formula; symmetry; method; C11 [GPa]; C12 [GPa]; C13 [GPa]; C22 [GPa]; C23 [GPa]; C33 [GPa]
Sr2Pt2Sb; Immm; r²SCAN+rVV10; 164; 66.7; 42.6; 158; 43.6; 124